Computed values

entrance-channel complex of the gas-phase NbF5 + N2H4 → Nb(NH2NH)F4 + HF protolysis, 2S+1 = 1; r²SCAN-D4//ωB97X-D3(BJ) (remark: not checked against measurements); H(298 K) − ΣH(free reactants, 298 K) -124.7 kJ mol⁻¹
loss of one H atom from adsorbed CH3C(C)CH3 to the W(110) surface, leaving CH3C(C)CH2* and H*; r²SCAN+rVV10//rev-vdW-DF2 (remark: not checked against measurements); ΔE of reaction with adsorbates at infinite separation -0.88 eV
gaseous Si(NMe2)(OH)⁺, doublet, cation of: (dimethylamido)(hydroxo)silicon; ωB97X-D3(BJ); zero-point vibrational energy 2.666 eV
SiH3(NEt2) adsorbed on bare Si(100), with buckled dimers (p(2×2)), coverage 0.85 per nm², reacted: split into SiH3 (on Si) and C4H10N (on Si), 1 Si-N bond opened; ωB97M-V//r²SCAN+rVV10 (remark: the same calculation in r2SCAN+rVV10 missed its lab check; other products may be lower); ΔE_ads, reactive, from the gas phase (exothermic < 0) -2.76 eV
W impurity at the hcp Ru (11-21)[1-100] symmetric tilt GB, on Ru sites, solute coverage 4.77 atoms/nm²; DFT (r2SCAN); shortest W–Ru interatomic distance 2.53 angstrom; Bader charge of the W solute 0.90 e; increase in normal expansion over the pure, solute-free grain boundary 0.04 angstrom
gaseous Mo2O2Cl8 in the saturated vapor over solid Mo2O2Cl8, molecular crystal, space group P-1, Z = 1 in the primitive cell; r²SCAN-D4//rev-vdW-DF2 (remark: the same calculation in rev-vdW-DF2 missed its lab check on differences between like compounds; melting and decomposition are ignored); equilibrium mole fraction at the temperature corresponding to a vapor pressure of 1 mmHg 5.6e-06
amorphous SiO2 with 4.1 OH per nm², bis(ethylbenzene)molybdenum adsorbed on a full inhibitor layer of trimethoxy(propyl)silane (bound by Si(nPr)(OMe)3 + H* → SiC5H13O2* + CH4O; 2.8 per nm²), 1.45 nm² cell, gas at 10 Pa; transition-state theory on rev-vdW-DF2//r²SCAN+rVV10 (remark: not checked against measurements; one patch of a glass that a learned potential made; the slab has a lower form; with estimated vibrations); log10(equilibrium coverage) of the molecularly adsorbed species at 250 °C, as a fraction of sites and with reactions neglected -9.4
amorphous In-Ga-Zn oxide (In:Ga:Zn = 2:1:3), O atom (bonded to 2 In, 1 Ga and 1 Zn; 2.62 Å from the defect) at interstitial H (charge +1; as a hydroxyl; nearest metals Ga at 2.4 Å, In at 2.6 Å, In at 2.7 Å, In at 2.8 Å and In at 3.1 Å); DFT (r2SCAN) (remark: such values missed their lab check; a learned potential made the glass); nuclear quadrupole coupling constant C_Q of ¹⁷O -2.82 MHz; η (EFG) 0.35